## Pmmn CuTe(001) on F-43m ZnS(110)
r2SCAN+rVV10 with HSE06 band edges results
remark: this method failed a lab check: a barrier's change between two metals on one substrate
φ_Bn: 1.43 eV
φ_Bp: 1.97 eV

## Tb on AlGaAs2(110)
r2SCAN with HSE06 band edges results
remark: this method failed a lab check: a barrier's change between two contacts on one III–V crystal; this method failed a lab check: a barrier's change between two nitrides or other such compounds on Si or Ge; 4f levels left out
φ_Bn: 0.660 eV
φ_Bp: 1.08 eV

## palladium/gallium phosphide (001) Schottky junction
r2SCAN with HSE06 band edges results
remark: this method failed a lab check: a barrier's change between two contacts on one III–V crystal; this method failed a lab check: a barrier's change between two nitrides or other such compounds on Si or Ge
φ_Bn: 1.33 eV
φ_Bp: 0.906 eV
measured: Pd on GaP: Schottky barrier for electrons = 1.33 eV (single crystal, (100) face, 3.8e+17 carriers per cm³, 300 K, 20-45 A Pd interlayer under Au, chemically deposited, photoelectric threshold)

## monolayer PtS2 on TiN(100)
r2SCAN+rVV10 with HSE06 band edges results
remark: this method failed a lab check: a barrier's change between two contacts, against spectra
φ_Bn: 0.649 eV
φ_Bp: 2.00 eV

## beryllium silicon nitride (010) (Pna21) covered by V3Sb(100) (Pm-3n)
r2SCAN+rVV10 with HSE06 band edges results
remark: this method failed a lab check: a barrier's change between two metals on one substrate
φ_Bn: 3.35 eV
φ_Bp: 3.15 eV

## P63/mmc C(0001) on P42/mnm TiO2(110)
r2SCAN+rVV10 with HSE06 band edges results
remark: this method failed a lab check: a barrier's change between two metals on one substrate
φ_Bn: 0.671 eV
φ_Bp: 2.70 eV

## SrCu2O2(100) (I41/amd) covered by lead(110) (Fm-3m)
r2SCAN+rVV10 with HSE06 band edges results
remark: this method failed a lab check: a barrier's change between two metals on one substrate
φ_Bn: 1.54 eV
φ_Bp: 1.56 eV

## indium borate (10-11) (R-3c) covered by molybdenum dioxide (100) (P42/mnm)
r2SCAN+rVV10 with HSE06 band edges results
remark: this method failed a lab check: a barrier's change between two metals on one substrate
φ_Bn: 2.12 eV
φ_Bp: 2.64 eV

## gadolinium scandate (100) (Pnma) covered by scandium monogermanide (111) (Cmcm), lattice match 2
r2SCAN+rVV10 with HSE06 band edges results
remark: this method failed a lab check: a barrier's change between two metals on one substrate; 4f levels left out
φ_Bn: 2.14 eV
φ_Bp: 4.14 eV

## yttrium niobate (010) (C2/c) covered by copper(110) (Fm-3m)
r2SCAN+rVV10 with HSE06 band edges results
remark: this method failed a lab check: a barrier's change between two metals on one substrate
φ_Bn: 0.438 eV
φ_Bp: 4.75 eV

## Ba2ZrO4(001) (I4/mmm) covered by tungsten mononitride (10-10) (P-6m2)
r2SCAN+rVV10 with HSE06 band edges results
remark: this method failed a lab check: a barrier's change between two metals on one substrate
φ_Bn: 0.491 eV
φ_Bp: 4.12 eV

## RbSmSe2(0001) (R-3m) covered by silver(111) (Fm-3m)
r2SCAN+rVV10 with HSE06 band edges results
remark: this method failed a lab check: a barrier's change between two metals on one substrate; 4f levels left out
φ_Bn: 2.47 eV
φ_Bp: 0.0454 eV